Simulation summary

Nb3Al5 in Pmmm
functional: GGA-PBEsol
enthalpy of formation: -0.3 eV/atom

ordered Ti0.5Hf0.5N in P-6m2
functional: r²SCAN
remark: doubtful: it includes the strain energy of another functional's geometry
enthalpy of formation: -1.8 eV/atom

CaTa2O6 in P42/mnm
functional: r²SCAN
remark: doubtful: it includes the strain energy of another functional's geometry
enthalpy of formation: -3.2 eV/atom

cubic HfO2
functional: LAK
remark: doubtful: it includes the strain energy of another functional's geometry
enthalpy of formation: -3.8 eV/atom
lab value: HfO2 (monoclinic, P21/c): formation enthalpy = -1144.7 kJ/mol (298 K)

ordered Mg0.5Zn0.5Se in R3m
functional: LDA
enthalpy of formation: -0.9 eV/atom

SnTe2Zn in R3m
functional: rev-vdW-DF2
enthalpy of formation: -0.2 eV/atom

N3Nb2Ti in C2/m, C2/m order
functional: r²SCAN
enthalpy of formation: -1.4 eV/atom

Cd3Mg3S5Se in P3m1
functional: GGA-PBEsol
enthalpy of formation: -1.0 eV/atom

Co6Cu in P-3m1
functional: LDA
remark: doubtful: it includes the strain energy of another functional's geometry
enthalpy of formation: 0.0 eV/atom

MgBe4Au3 in R3
functional: SCAN
remark: doubtful: it includes the strain energy of another functional's geometry
enthalpy of formation: -0.3 eV/atom

ordered PbS0.375Se0.625 in C2/m
functional: GGA-PBE
enthalpy of formation: -0.6 eV/atom

In3AlAs4 in Cc
functional: PET-OMAD-S (machine-learned potential)
enthalpy of formation: -0.2 eV/atom

MgO3Sn in R32
functional: r2SCAN+rVV10
remark: doubtful: it includes the strain energy of another functional's geometry
enthalpy of formation: -2.4 eV/atom

Al4CoCuNi2 in Pmmm
functional: GGA-PBE
enthalpy of formation: -0.5 eV/atom

Ni16P7V6 in Fm-3m
functional: GGA-PBE
enthalpy of formation: -0.5 eV/atom

NbO8Ru2Ti in Cmmm
functional: GGA-PBEsol
remark: doubtful
enthalpy of formation: -2.0 eV/atom